Calculated properties

Compound; Space group; Case; Method; Result
Dy3GaO6; Cmc21; wavelength: 213, thickness: 1200, diameter: 40, bias: 3, gap: G0W0, bands: semilocal; a photodiode's simulation (drift-diffusion, with G0W0's gap and AMSET on r2SCAN's bands); "QE at 213 nm 0.00 %; bandwidth-efficiency product (BEP) 0.00 GHz"
rock-salt NaCl; Fm-3m; -; a photodiode's simulation (drift-diffusion, with HSE06's gap and AMSET on r2SCAN's bands); QE at 213 nm 0.00 %